Simulation summary

r2SCAN predicts that Sr2Ag4In3Sn [P-4m2] has a states at the Fermi level of 0.44 per eV per atom. r2SCAN predicts that BiYCaSrO₆ [P-4n2] has a nearest neighbours (Bi–O) of 2.08 Å, a nearest neighbours (Y–O) of 2.18 Å, a nearest neighbours (Ca–O) of 2.49 Å and a nearest neighbours (Sr–O) of 2.66 Å. r2SCAN predicts that Mn₂V₁₃ [P-1] has a nearest neighbours (V–Mn) of 2.47 Å and a nearest neighbours (V–V) of 2.52 Å. r2SCAN gives Cu₂Pd₂Hf₃As₄ [Pm] an energy of formation of -0.7 eV/atom.